| Compound | Case | Method | Remark | Energy relative to O on the surface [eV] |
|---|---|---|---|---|
| subsurface interstitial O under the Ni-terminated δ-Ni2Si(100) surface | axes b < a < c, the most weakly bound atom of an adsorbed layer of 9.6 O atoms/nm² (5 per cell), with the others left on the surface, most stable site 2.15 to 4.3 Å deep | r²SCAN+rVV10 on rescaled rev-vdW-DF2 geometries | the same calculation in rev-vdW-DF2 missed its lab check on pure metals; reference state: metastable, as a structure with another adatom moved lies lower | 1.96 |
| subsurface interstitial O under the Al-terminated Al3Ta(110) surface | the most weakly bound atom of an adsorbed layer of 10.0 O atoms/nm² (7 per cell), with the others left on the surface, most stable site up to 2.15 Å deep | rev-vdW-DF2 | this method missed its lab check on pure metals; metastable, as a structure with another adatom moved lies over 1 eV lower; reference state: metastable, as a structure with one of the layer's atoms under the surface lies lower | 0.00 |